Simulation summary

r2SCAN gives Cu at the Σ7 (21-30)[0001] STGB in hcp Ru (substituting for Ru, 1.64 solute atoms per nm²) a shortest Cu-Ru distance of 2.39 Å, a Bader charge of the Cu solute of 0.01 e and an expansion normal to the boundary, relative to the clean one of -0.08 Å. r2SCAN gives the Cu(111) (A1)/Ru(0001) (A3) heterojunction (the lowest in energy of 3 small samples, listed from the bottom up, matched at 13:12 surface cells, strained by up to 1.4%, each crystal's close-packed rows turned from the last one's by 16°, with about 50% of the atoms exchanged at random between the two interfacial planes) (remark: the mixing is imposed, and needn't be stable) a shortest Cu-Ru distance (between the lower Cu and the upper Ru) of 2.47 Å.